Simulation summary

| compound | symmetry | case | functional | remark | result | measured |
|---|---|---|---|---|---|---|
| TaRhNi2 | No. 139 | - | GGA-PBEsol | - | mean Fermi speed 2.232 10⁵ m/s; shear modulus (VRH average) 112.7 GPa; aggregate Young's modulus Y (VRH) 295.1 GPa; C11 361.0 GPa; C12 234.2 GPa; C13 193.5 GPa | - |
| AlSbSiSe | No. 156 | - | r²SCAN+D4 | - | average volume per atom 27.2 Å³/atom | - |
| HfMnRuRh | No. 216 | - | PBEsol+SOC | - | net magnetic moment μ 1.05 μ_B/atom | - |
| MgY3O | No. 221 | - | GGA-PBEsol | - | unit-cell edge length a 4.777 Å; ρ 4.676 g/cc; average nearest-neighbor distance ⟨d_NN⟩ 2.587 Å | - |
| KCdBiCl6 | No. 149 | - | r²SCAN | - | wavenumber of the lowest-lying optical phonon at the Brillouin zone centre (negative if imaginary) 35.22 cm⁻¹; ε_∞ (isotropic average) 2.995; directionally averaged long-wavelength refractive index 1.730; birefringence Δn (n_e − n_o) -0.146 | - |
| In2Ga2N3As | No. 6 | - | r²SCAN | - | theoretical electronic band gap 0.00 eV | - |
| RbAsTe2 | No. 160 | - | AK13 | doubtful | harmonic mean of the directional hole effective masses 1.460 m_e | - |
| YTi2Rh3 | P4/mmm | - | r²SCAN | - | wavenumber of the lowest-lying optical phonon at the Brillouin zone centre (negative if imaginary) 70.63 cm⁻¹ | - |
| chalcopyrite AgTlSe2 | No. 122 | - | HISS | - | theoretical electronic band gap 0.30 eV | AgTlSe2 (phase not stated): band gap 0.7 eV |
| ordered Ta0.5Nb1.5Ni | No. 38 | -0.8% biaxial strain in the (100) plane | PET-MAD-S 1.6 (machine-learned potential) | - | average volume per atom 15.4 Å³/atom | - |
| MoGaO4 | Cmmm | - | GGA-PBEsol | - | formation energy from the elements -1.93 eV/atom | - |
| Cs2ThCl4IBr | No. 8 | - | HSE | doubtful: it includes the strain energy of another functional's geometry | energy relative to the composition-weighted average of Cs2ThCl4Br2 and Cs2ThCl4I2 in their C2/m forms 2.665 meV per atom | - |
| Ca2Pd2Li | No. 71 | - | GGA-PBEsol | - | bulk modulus B 55 GPa | - |
| ordered Na0.5Li1.5Se | No. 115 | - | HSE | - | theoretical electronic band gap 3.91 eV | - |
| Ga2AlB3N2Sb4 | No. 8 | on the lattice of Ga2AlB3N2As4 | GGA-PBEsol | - | wavenumber of the lowest-lying optical phonon at the Brillouin zone centre (negative if imaginary) -45.80 cm⁻¹ | - |
| NaMg2AlTe4 | I-42m | - | PBEsol+D3(BJ) | - | theoretical minimum vertical band gap 2.145 eV | - |
| Hg5MnSe2Te4 | P3m1 | - | MACE-MPA-0 (machine-learned potential) | not the ground state | shear modulus (VRH average) 14.10 GPa; aggregate Young's modulus Y (VRH) 37.81 GPa; C11 63.94 GPa; C12 31.50 GPa; C13 25.04 GPa; C33 65.53 GPa | - |
| CaClI | No. 12 | at 0.5 GPa | r²SCAN+D3(BJ) | - | average volume per atom 33.3 Å³/atom | - |
| CaMgAg | No. 107 | - | DFT-LDA | - | average volume per atom 22.5 Å³/atom | - |
| ScPtGa | No. 187 | - | GGA-PBEsol | - | bulk modulus B 128 GPa | - |
| YbCo2Ge2 | No. 139 | - | MACE-MPA-0 (machine-learned potential) | - | average volume per atom 16.0 Å³/atom | - |
| CsZn4Bi3 | No. 123 | - | DFT-LDA | - | average volume per atom 27.7 Å³/atom | - |
| Cu2GeTe3 | No. 8 | - | r²SCAN | - | density of states N(E) averaged over approximately E_F ± 0.4 eV 0.199 states/eV per atom | - |
| TiGe | No. 63 | - | HSE | - | density of states N(E) averaged over approximately E_F ± 0.2 eV 0.362 states/eV per atom | - |